Computed values

DFT-HSE06 predicts that a (100)-oriented surface of monoclinic Pd-Au compound Pd₅Au (C2/m, #12) (film thickness 9.0 Å) has a workfunction of 5.36 eV.
DFT-PBEsol gives a (112̄0)-oriented surface of rhombohedral La₂AsTe (R3̄m, #166) (film thickness 11.0 Å) a workfunction of 2.88 eV.
DFT-r2SCAN predicts that a slab cut parallel to the (100) plane of Ti-Pt compound TiPt₈ (~8 Å thick) has a workfunction of 5.34 eV.
DFT-HSE06 gives a slab cut parallel to the (111) plane of Mg-Ga compound Mg₃Ga (~12 Å thick) a workfunction of 3.78 eV.
GAM gives the (11-20) surface of Pd3Au2In2Sn (R3m) (8.8 Å film) a workfunction of 4.22 eV.
r2SCAN+rVV10 gives the (100) surface of La2Ir2Ni (Immm) (8.5 Å film) a workfunction of 2.79 eV.
DFT-PBEsol gives a (100)-oriented surface of monoclinic Ba-Sr-Ca compound Ba₄Sr₂Ca₃ (C2/m, #12) (film thickness 9.4 Å) a workfunction of 2.39 eV.
DFT-HSE06 gives the (11-20) surface of Hf10Ga6C (P-31m) (7.9 Å film) a workfunction of 4.50 eV.
DFT-HSE06 gives a (100)-oriented surface of monoclinic potassium silver indium chloride (KAgInCl₆) (C2, #5) (film thickness 6.9 Å) a workfunction of 7.17 eV.
SG4 gives a (110) film of Y3ZnGa2 (about 10 Å thick) a workfunction of 3.48 eV.
DFT-HSE06 gives the (110) surface of CaMg4La5 (P4/mmm) (8.3 Å film) a workfunction of 3.12 eV.
DFT-PBEsol gives a slab cut parallel to the (001) plane of Co-Ni compound Co₅Ni₂ (slab thickness ca. 11 Å, Miller indices {210} in the underlying cubic lattice, Fe substitution at the outermost Co positions) a workfunction of 4.21 eV.